Compound & Space group & Case & Functional & Result \\
\hline
SrCo$_4$O$_8$ & C2/m & - & r2SCAN+U & bulk elastic modulus 102 GPa \\
RbGeSbO$_5$ & Pna2$_1$ & 121Sb Mössbauer spectrum & r2SCAN meta-GGA & ⟨δ⟩ relative to InSb 8.69 mm/s \\
CaNi$_2$(PO$_4$)$_2$ & C2/c & - & r2SCAN+U & elastic constant C$_{11}$ 143 GPa; elastic constant C$_{12}$ 73.9 GPa; elastic constant C$_{13}$ 83.3 GPa; elastic constant C$_{22}$ 136 GPa; elastic constant C$_{23}$ 36.5 GPa; elastic constant C$_{33}$ 120 GPa \\
Hf$_3$Zr$_6$O & Cmc2$_1$ & - & r2SCAN meta-GGA & O-site V$_{zz}$ -0.24 ×10²¹ V/m²; O quadrupolar asymmetry parameter η$_Q$ 0.17; modulus of the oxygen nuclear quadrupole coupling e²Qq/h 0.148 MHz; O NQR frequency ν$_{NQR}$ (highest line) 0.044 MHz \\
MgPd$_2$Si & Pnma & - & r2SCAN meta-GGA & shortest Pd–Si distance 2.43 angstrom; shortest Mg–Si distance 2.72 angstrom \\
Li$_5$Cr$_2$N$_5$ & P$\bar{1}$ & - & r2SCAN meta-GGA & net magnetization 0.17 μB/atom \\
C$_{16}$H$_{14}$N$_4$S$_2$ & Pc & - & r2SCAN+rVV10 & formation energy per atom 0.03 eV per atom \\
Y$_3$Ni$_2$Ir$_7$ & R$\bar{3}$m & 193Ir Mössbauer spectrum & r2SCAN meta-GGA & site-averaged isomer shift δ$_{IS}$ (rel. to Ir metal) 1.19 mm/s \\
Cs$_2$RbCdF$_6$ & Fm$\bar{3}$m & - & r2SCAN meta-GGA & atomic volume 21.3 A^3/atom \\
Sc$_2$IrGa$_6$ & Cmmm & - & r2SCAN meta-GGA & DOS at E$_F$ with SOC 0.31 per eV per atom \\
CaFeSn(PO$_4$)$_3$ & R3c & - & r2SCAN+U & maximum sphere-projected spin moment 4.05 μ_B; average spin splitting in the highest 1 eV of occupied states 0.009 eV; avg. spin splitting (CBM to CBM + 1 eV) 0.001 eV; energy difference E$_{non}$-AM − E$_{AM}$ between the most stable non-altermagnetic and altermagnetic orders 5.7 meV per magnetic atom \\
Ca$_2$Pt$_7$InP$_3$ & I$\bar{4}$m2 & - & r2SCAN meta-GGA & modulus of the indium nuclear quadrupole coupling e²Qq/h 40.2 MHz; In NQR frequency ν$_{NQR}$ (highest line) 6.69 MHz \\
Co$_2$VSe$_4$ & C2/m & - & r2SCAN meta-GGA & formation energy per atom -0.54 eV per atom \\
Ba$_2$PtGe & R3m & - & r2SCAN+rVV10 & avg. Bader charge (Ba) 0.90 e; avg. Bader charge (Pt) -1.28 e; avg. Bader charge (Ge) -0.52 e \\
Y$_7$Te & Cmcm & - & r2SCAN meta-GGA & formation energy per atom -0.38 eV per atom \\
CsRbHgBr$_4$ & P2$_1$/m & - & r2SCAN+rVV10 shifted to the HSE06 gap & direct absorption edge (α = 1 μm⁻¹) 3.43 eV; calculated absorption onset energy minus bandgap 0.03 eV; direct absorption edge (α = 10 μm⁻¹) 3.91 eV; direct absorption coefficient at 589 nm 0.00 per μm; ideal solar cell efficiency for a 0.5 μm thick absorber with direct absorption only 1.5 % \\